First-principles data

titanium tantalum niobium nitride TiTa2NbN4 [#160], at 2 GPa; PBE; density of electronic states g(E) within roughly 0.2 eV on either side of the Fermi level 0.438 states/eV per atom
lanthanum indium telluride LaInTe3 [#156]; r2SCAN+D3(BJ); volume per atom 38.1 Å3/atom
BaTi2HfO6 [R32], at 6 GPa; PBEsol; volume per atom 11.5 Å3/atom
indium gallium nitride In3GaN4 [#8]; rev-vdW-DF2; calculated bandgap 0.00 eV
gold lithium telluride AuLiTe4 [#13]; PBEsol; calculated bandgap 0.17 eV
yttrium selenide Y2Se3 [#166], on the lattice of Bi2Se3; LDA; calculated smallest direct gap 2.095 eV
platinum palladium silicide PtPdSi [#189]; PBEsol; density of electronic states g(E) within roughly 0.2 eV on either side of the Fermi level 0.189 states/eV per atom
SnSi3C2Ge2 [Cm]; PBE; formation energy 0.23 eV per atom
scandium indium nitride ScInN2 [#166]; PBE0; calculated smallest direct gap 4.123 eV
zirconium sulfide ZrS2, 2D form; HSE06@PBE; ionization energy 7.01 eV
In3Se2S, 2D form; r2SCAN+D3(BJ) (remark: doubtful); electron affinity (EA) 4.28 eV
GeSi2 [Cm], +0.75% uniaxial strain along [001]; PBE; longest Si–neighbour distance in the first coordination sphere 2.447 Å; average Poisson strain -0.180 %